Simulation summary

SrAs (10-10) surface (P-62m, no. 189), 21.4 Å film by DFT (PBEsol) -> average nearest-neighbor distance 2.826 Å, slab thickness between the outermost nuclei 19.00 Å, minimum nearest-neighbour distance 2.509 Å